First-principles data

* FeGa3 in P42/mnm, gallium-site nickel (Ni_{Ga}) (3-fold site), 1 out of 24: r2SCAN (remark: doubtful) lattice constant a 6.136 Å, lattice constant c 6.617 Å, mean distance from the doped site to its 3 nearest neighbours 2.539 Å, change in volume per atom 0.268 %
* Heusler AlNbRu2, niobium-site lithium (Li_{Nb}), 12.5% Li substitution: r2SCAN lattice constant a 6.129 Å, mean distance from the doped site to its 8 nearest neighbours 2.661 Å, change in volume per atom -1.221 %